First-principles data

Calculations on a Ni2HfGe2(100) slab [P4/nmm] (t_film = 3.8 Å) with GGA-PBEsol yield a density of states within about 0.2 eV of the Fermi level of 0.661 states/eV per atom.
With HSE, we obtain for a LaZr2Ga2(100) slab [I4/mmm] (t_film = 6.4 Å) a density of states within about 0.2 eV of the Fermi level of 0.859 states/eV per atom.